First-principles data

Cr7Ir in I4/mmm was studied in GGA-PBEsol (remark: doubtful), where its ΔE_f equals 0.03 eV per atom.